Calculated properties

Q: What does HSE06 give for Co$_2$Rb$_2$RhS$_4$ (Fmmm)?
A: The calculated largest gap near E$_F$ is 1.602 eV, the calculated energy gap between occupied and unoccupied states is 1.602 eV and the largest on-site spin moment is 1.210 μ_B.